{"compound": "gas-phase ion-pair formation e⁻ + GeH2(NMe2) → GeH(NMe2)⁺ + H⁻ + e⁻", "method": "r2SCAN-D4//ωB97X-D3(BJ)", "remark": "not checked against measurements", "thermochemical threshold at 0 K [eV]": 9.32}
{"compound": "amorphous In-Ga-Zn oxide (In:Ga:Zn = 2:1:3)", "system": "O atom (bonded to 1 In and 3 Zn; 2.61 Å from the defect) at an O vacancy holding two H (charge 0; as two H on metals; the missing O was bonded to 1 In, 1 Ga and 2 Zn; nearest metals Ga at 1.9 Å, Zn at 2.1 Å, Zn at 2.1 Å, In at 2.4 Å and Zn at 3.3 Å)", "method": "LAK on r2SCAN geometries", "remark": "such values missed their lab check; a learned potential made the glass", "nuclear quadrupole coupling constant C_Q of ¹⁷O [MHz]": 1.50}
{"compound": "a shorted capacitor of tetragonal (P4mm) BaTiO3 (001) between Pt(001) electrodes", "system": "25 cation planes thick, ending in TiO2, fcc Pt strained to fit the film, abrupt single-domain model", "method": "PBEsol on r2SCAN+rVV10 geometries", "remark": "the same calculation in r2SCAN+rVV10 missed its lab check; carriers spilled into the film in r2SCAN+rVV10, so barriers and fields reflect a pinned band edge, not the interface; includes any change in the interface's bonding", "n-type Schottky barrier for P away from the electrode relative to P toward it [eV]": 0.50}
{"compound": "the gas-phase dissociative ionization e⁻ + AlMe2Br → AlMe2⁺ + Br + 2 e⁻", "method": "r2SCAN-D4//ωB97X-D3(BJ)", "remark": "not checked against measurements", "thermochemical threshold at 0 K [eV]": 10.79}
{"compound": "gas-phase reaction Al(CH2CHCH2)Cl2 → AlCl2 + CH2CHCH2", "method": "RPBE//PBE0-D3(BJ)", "remark": "not checked against measurements", "enthalpy of reaction at 298 K [kJ/mol]": 221.6}
{"compound": "α-cristobalite SiO2(101) with 4.9 Si-CH3 per nm²", "system": "F atom (bonded to Si of the surface) of reacted NF3 (split into CH3F2N (with CH3 from the slab, with no bond to the surface) and F (on Si)), coverage 0.61 per nm²", "method": "r2SCAN ΔSCF on r2SCAN+rVV10 geometries", "remark": "its lab check passed, but had no case like this; other products may be lower", "binding energy Eb of the fluorine 1s level with respect to the vacuum level of the surface without adsorbates (calibrated to one measured line) [eV]": 691.60}
{"compound": "solution-phase oxidation by HO2⁻ of the Si–Ge linkage in SiF3–GeH3 (a cluster mimicking SiGe, with water as solvent)", "system": "stepwise oxidative pathway, 1 M etchant, 3 added explicit waters", "method": "ωB97M-V/SMD//B3LYP-D4", "remark": "this method missed its lab check; the change with temperature is unreliable; ωB97M-V's barriers for Ge and SiGe are far above those from measured etch rates", "effective activation Gibbs energy at 80 °C (maximum rise above the lowest preceding minimum, reactants included) [kJ/mol]": 43.5, "per-bond log10 TST rate (rate in s⁻¹) for 1 M etchant at T = 80 °C": 6.4}
{"compound": "wurtzite AlN", "space_group": "P63mc", "system": "Al on N's site, charge +3, spin 1/2, about C1 symmetry, nucleus: N with 4 Al at 1.81 to 1.89 Å, 3.07 Å from the atom with the most spin", "method": "PBEsol on HSE06 geometries", "remark": "this charge is never the stable one", "¹⁴N isotropic hyperfine coupling constant [MHz]": 13.7, "¹⁴N dipolar HFCC A_dip (A∥ = A_iso + 2A_dip) [MHz]": 2.99, "¹⁴N nuclear quadrupole coupling constant [MHz]": 0.46, "atomic spin population (Voronoi partitioning) [electrons]": 0.063}
{"compound": "surface reaction NHNH(a) → NHN(a) + H(a) on the N termination of ε-TaN(10-11)", "method": "RPBE//rev-vdW-DF2", "forward activation barrier from the adsorbed reactant [eV]": 1.24, "TS energy vs. gas-phase reactant [eV]": -2.35}
{"compound": "V2GaC MAX phase", "method": "GGA-PBEsol", "remark": "not checked against measurements", "product of bulk resistivity and electron mean free path for current along a, with constant mean free path [×10⁻¹⁶ Ω m²]": 10.0, "product of bulk resistivity and electron mean free path for current along c, with constant mean free path [×10⁻¹⁶ Ω m²]": 17.7, "direction-averaged ρ₀λ product (constant mean free path approximation) [×10⁻¹⁶ Ω m²]": 11.7}
{"compound": "Ir(211): cyclo[CH2CH2CH2CH2CHCH]* → cyclo[CH2CH2CH2CHCHCH]* + H*", "method": "harmonic transition-state theory on optB88-vdW//rev-vdW-DF2", "remark": "the same calculation in rev-vdW-DF2 missed its lab check on barriers", "log10 of the forward rate constant in s⁻¹ at 200 °C": 11.1, "log10 of the forward rate constant in s⁻¹ at 300 °C": 11.5, "log10 of the forward rate constant in s⁻¹ at 400 °C": 11.7, "log10 of the reverse rate coefficient in s⁻¹ per surface site at 300 °C, for unit coverages of the reacting species": 2.8, "log10 γ at 300 °C, γ = reaction probability per gas-surface collision": 0.0}
{"compound": "the gas-phase reaction HfCpCl3 + Si(NH2)3 → HfCpCl2 + SiCl(NH2)3", "system": "second reactant: a molecular model of a K centre, which is a threefold Si with an unpaired electron; surface modeled: silicon nitride", "method": "PBE0-D3(BJ)//ωB97X-D3(BJ)", "remark": "not checked against measurements; the saddle lies below the separated products; another of the model's groups binds in the highest saddle, which may lie too low; a far lower saddle may exist; strong spin-orbit coupling is left out", "enthalpic barrier at 298 K from infinitely separated reactants along the doublet reaction path [kJ/mol]": -9.5}
{"compound": "atomic nitrogen overlayer on the cobalt (0001) surface", "system": "surface cell area 0.85 nm²", "method": "rev-vdW-DF2", "remark": "not checked against measurements", "mean reaction energy per adsorbate for forming the adlayer from N2(g), at 1.2 nm⁻² [eV]": -0.59, "mean reaction energy per adsorbate for forming the adlayer from N2(g), at 4.7 nm⁻² [eV]": -0.57, "mean reaction energy per adsorbate for forming the adlayer from N2(g), at 7.1 nm⁻² [eV]": -0.40, "mean reaction energy per adsorbate for forming the adlayer from N2(g), at 9.4 nm⁻² [eV]": -0.28, "mean reaction energy per adsorbate for forming the adlayer from N2(g), at 10.6 nm⁻² [eV]": -0.14, "mean reaction energy per adsorbate for forming the adlayer from N2(g), at 11.8 nm⁻² [eV]": -0.04}
{"compound": "bare TiN(100)", "system": "surface Ti atom (bonded to 5 N, and to O of the adsorbate; 0.2 Å above the adsorbate-free surface's top heavy atom) beside the adsorbed product of the step MoO2Cl2 → MoO2Cl* + Cl*, coverage 0.86 per nm²", "method": "r2SCAN+rVV10", "remark": "the product may have lower forms", "Ti-N bond length (min) [angstrom]": 2.12, "largest bonded Ti–N distance [angstrom]": 2.30, "Ti(surface)-O(adsorbate) bond distance [angstrom]": 1.89}
{"compound": "HF attack on a Sc(OH)2(H2O)-NHSc(OH)2(H2O) cluster representing ScN with Sc–N bond rupture in aqueous medium", "system": "plus 3 explicit H2O, etchant conc. 1 M, route beginning with attachment of the incoming group to the metal", "method": "PBE0-D3(BJ)/SMD//B3LYP-D4", "remark": "this method missed its lab check; includes the metal's uptake of water; the metal may hold too few waters; forms with a further bridge, which can be much lower, were left out", "Gibbs free energy of association of the separated reactants into the reactant complex at 25 °C [kJ/mol]": -75.6, "Gibbs free energy of the first transition state (Sc-F bond formation) relative to the separated reactants at 25 °C [kJ/mol]": -37.1, "Gibbs free energy of the intermediate (bond intact, new non-water ligand on the metal) relative to the separated reactants at 25 °C [kJ/mol]": -96.2, "G_rel of transition state 2 (H transfer and Sc–N bond rupture, 25 °C, zero at the isolated reactants) [kJ/mol]": -43.6, "free energy of the product complex with respect to the isolated reactants at 25 °C [kJ/mol]": -135.7}
{"compound": "baddeleyite-type HfO2", "system": "substitutional Mo on the Hf site (Mo_Hf), charge -3, spin 1/2, about C1 symmetry, nucleus: O with 3 Hf at 2.09 to 2.19 Å and 1 Mo at 2.17 Å, 2.17 Å from the atom with the most spin", "method": "HSE06 hybrid DFT", "remark": "this charge is never the stable one", "¹⁷O HFC principal value Aii (lowest in magnitude) [MHz]": -3.89, "¹⁷O HFC principal value Aii (second largest in magnitude) [MHz]": 4.11, "largest-magnitude principal value of the ¹⁷O hyperfine tensor [MHz]": 8.04, "core spin-polarisation contribution to A_iso(¹⁷O) [MHz]": 1.29}